orthorhombic Ti₂ZnGa₃ intermetallic (space group Cmmm) by DFT (PBEsol) → B_0 121 GPa
orthorhombic WV₂C (tungsten vanadium carbide) (space group Cmcm) by MACE-MPA-0 (machine-learned potential) → B_0 270 GPa
tetragonal LiAg₂TaSe₄ (lithium silver tantalum selenide) (space group P-42m) by AM05 → B_0 18 GPa
La2Cd2Ge (space group Cmcm) by MACE-MPA-0 (machine-learned potential) → B_0 48 GPa
cubic YGaBr₆ (yttrium gallium bromide) (space group Fm-3m) by SevenNet-0 (machine-learned potential) → B_0 28 GPa
tetragonal SnSi₄ (tin silicide) (space group I4₁/amd) by DFT-LDA → B_0 83 GPa
Zr6FeIn5 (space group Immm) by DFT (PBEsol) → B_0 106 GPa
tetragonal AlGaS₂Te (space group P4₃) by PET-MAD-S 1.6 (machine-learned potential) → B_0 32 GPa
Cd3SbBr3 (space group Pm-3m) by r2SCAN meta-GGA → B_0 46 GPa
Nb4AlGa (space group Cmmm) by PET-OMat-S (machine-learned potential) → B_0 150 GPa
tetragonal BaMgTe₂ (barium magnesium telluride) (space group P4/mmm) by DFT-LDA → B_0 39 GPa
tetragonal LuZrInAl intermetallic (space group P4mm) by PET-OMAD-S (machine-learned potential) → B_0 82 GPa
NaBiSTe (space group R3m) by SevenNet-0 (machine-learned potential) → B_0 28 GPa
tetragonal ZrNbSi₂As₂ (space group P4mm) by DFT (PBEsol) → B_0 149 GPa
orthorhombic VFeAs₂ (vanadium iron arsenide) (space group Pmc2₁) by r2SCAN meta-GGA → B_0 121 GPa
tetragonal Ni₅GaP (nickel gallium phosphide) (space group P4/mmm), on the lattice of Pd5GaP by r2SCAN meta-GGA → B_0 34 GPa
Hg4MgSe2Te3 (space group R3m) by MACE-MPA-0 (machine-learned potential) → B_0 36 GPa
orthorhombic Mn₃NP (space group Cmcm) by DFT (PBEsol) → B_0 254 GPa
InAl2B2As5 (space group P1), P1 order with 63% unlike pairs by MACE-MPA-0 (machine-learned potential) → B_0 70 GPa
cubic CoSn intermetallic (space group Pm-3m), on the lattice of CoAl by DFT-LDA → B_0 515 GPa
trigonal MnSeTe (space group P3m1) by r2SCAN+rVV10 → B_0 37 GPa
triclinic Ag₂Zn₂AlGaSe₆ (space group P1) by DFT (PBEsol) → B_0 62 GPa
rhombohedral ZrTiV₃Pt intermetallic (space group R3m) by PET-OMat-S (machine-learned potential) → B_0 165 GPa
tetragonal MgYAg₂ intermetallic (space group P4/mmm) by DFT (PBEsol) → B_0 70 GPa